LaAlGe, (110) thin film, thickness of about 8 Å, with substitution of the outermost Al by Ga | DFT-LDA | density of states within about 0.2 eV of the Fermi energy: 0.457 states/eV per atom